Simulation summary

DFT-r2SCAN gives a neutral S-on-Tl antisite in Li2ThTl2S4 (C2/m) (36-atom cell, from the pure elements) an energy of formation of 2.3 eV. DFT-HSE06 predicts that the (001) surface of CoSi (P21/c) (9.0 Å film) has an electron work function of 4.5 eV. Experimentally, CoSi (P213) has a work function of 4.87 eV (polycrystal). PET-OMAD-S (machine-learned potential) predicts that a Te atom occupying a Se lattice site (site 2 of 2) in CdCu2SSe3Sn (Cm, no. 8) (1 in 12) has a substitutional energy of 0.5 eV. DFT-PBEsol predicts that As6Ga5GeIn2P2 (Amm2, no. 38) (far pair) (remark: doubtful) has a pair interaction energy (negative = attractive) of 0.034 eV. DFT-r2SCAN predicts that an In atom occupying a W lattice site (site 2 of 2) in NW (P63mc, no. 186) (1 in 16) has an a of 5.749 Å, a c-axis lattice parameter of 5.798 Å, an average distance from the dopant site to its 6 nearest neighbors of 2.308 Å and a relative change in volume per atom of 1.623 %. DFT-PBEsol predicts that a (010) slab of Sn2Te5 (C2/m, no. 12) (4.3 Å film) has a computed electronic band gap of 0.8 eV. AM05 gives a Zn atom occupying a Mg lattice site (site 5 of 5) in CoMg15 (P-6m2, no. 187) (1 in 45) a spin polarisation of the electronic states near the Fermi level of -29.36 % and a max. atomic spin moment ms of 1.141 μB. DFT-HSE06 predicts that the (010) surface of InGaSe3 (Cc) (17.9 Å film) has an E_vac − E_VBM of 6.4 eV. DFT-r2SCAN gives a (11-20) slab of As4Ga4InN (R3m, no. 160) (3.9 Å film) an average nearest-neighbour interatomic distance of 2.248 Å, an extent of the slab's atomic coordinates along the surface normal of 2.658 Å and a shortest interatomic distance of 1.846 Å. optPBE-vdW gives IrLu6Te2 (P-62m, no. 189) a mean atomic volume of 25 A^3/atom. DFT-HSE06 gives a (110) slab of ordered FrBr0.4I0.6 (C2/m, no. 12) (20.3 Å film) an E_vac − E_VBM of 5.8 eV. vdW-DF2 predicts that neutral P on the Ga site (next to 4 P) in AlGa3P3Sb (R3m, no. 160) (32-atom cell) has a computed energy gap between occupied and unoccupied states of 0.000 eV. DFT-r2SCAN gives a Sb atom occupying a Se lattice site (next to 3 Ta) in a sheet of MoSe4Ta (1 in 24) an electron work function of 5.4 eV. r2SCAN+D3(BJ) predicts that Ba3O4Pb (Amm2, no. 38) (remark: doubtful: the cell and its end members may not have kept one structure) has an energy of mixing ΔE_mix (reference states: PbO and BaO, both in space group Pbcm) of -31.97 meV/atom. DFT-PBEsol predicts that LiCoSO4F (P-1) has a computed energy gap between occupied and unoccupied states of 0.195 eV. HISS predicts that a (110) slab of Mo3Ta4W4 (C2/m, no. 12) (8.9 Å film) (remark: doubtful: it includes the strain energy of another functional's geometry) has a surface energy σ of 3.7 J m-2. TM predicts that IrRhSnZn (F-43m, no. 216) has a density of electronic states g(E) within roughly 0.2 eV on either side of the Fermi level of 0.541 states/eV per atom and a ⟨vF⟩ of 3.853 10⁵ m/s. TASK gives a (100) slab of Hg3STe2 (I-4m2, no. 119) (6.7 Å film) an electron affinity χ of 4.1 eV. DFT-r2SCAN predicts that Zr3TaW8 (P3m1) has a formation energy from the elements of -0.1 eV per atom. DFT-PBEsol gives MgRh2Zn2 (P4/mbm, no. 127) (remark: without LO-TO splitting) a highest optical phonon frequency at Γ of 287 cm-1. DFT-HSE06 gives a neutral missing P atom in P2S6Th (P42/m, no. 84) (36-atom cell) an average outward displacement of the defect's nearest neighbors of -0.291 Å and a maximum host-atom displacement Δr_max of 1.232 Å. DFT-r2SCAN predicts that Cl substituting for Te (site 5 of 7) in MgCd5ZnTe7 (R3m) (1 in 21) has a substitutional energy of 0.3 eV. DFT-PBEsol gives a (110) slab of IrMoTaTi (F-43m, no. 216) (8.9 Å film) a surface energy σ of 3.0 J m-2. DFT-r2SCAN predicts that Mg5SeSrTe5 (Cm, no. 8) has an electron band mass of 0.31 m_0. DFT-PBEsol predicts that Ge substituting for Ga (site 3 of 3) in Sr2Ga3 (C2/c) (1 in 18) has a density of electronic states g(E) within roughly 0.4 eV on either side of the Fermi level of 0.571 states/eV per atom. SCAN0 gives a Mg atom occupying a Zn lattice site in chalcopyrite As2SnZn (I-42d, no. 122) (1 in 8) a computed largest eigenvalue gap in the neighborhood of the Fermi level of 1.339 eV and a computed energy gap between occupied and unoccupied states of 1.339 eV. In the lab, undoped As2SnZn (I-42d) shows a band gap of 0.67 eV. SevenNet-l3i5 (machine-learned potential) predicts that neutral interstitial O in Ag2GeSn3Te6 (P-1, no. 2) (36-atom cell, from the pure elements) has an energy of formation of -1.1 eV. DFT-HSE06 gives a neutral Rh-on-U antisite (next to 12 Si) in U2RhSi3 (P6/mmm) (36-atom cell) a density of electronic states g(E) within roughly 0.4 eV on either side of the Fermi level of 0.495 states/eV per atom, a spin polarisation of the electronic states near the Fermi level of 11.12 %, a net spin magnetisation per cell of 22 μB and a max. atomic spin moment ms of 2.087 μB. rVV10 predicts that a neutral Hg-on-Te antisite in HgTeSe2 (C2/m) (36-atom cell, from the pure elements) has an energy of formation of 0.0 eV. WC predicts that Ir3Ni (P4/mmm, no. 123) has a density of electronic states g(E) within roughly 0.2 eV on either side of the Fermi level of 1.088 states/eV per atom and a ⟨vF⟩ of 4.120 10⁵ m/s. r2SCAN+rVV10 gives a (010) slab of GeSi2Ti2V (Cmmm, no. 65) (4.3 Å film) a surface energy σ of 1.3 J m-2. rVV10 predicts that neutral interstitial H in CaCl3In (Cmcm, no. 63) (30-atom cell) has a net spin magnetisation per cell of 1 μB and a max. atomic spin moment ms of 0.221 μB.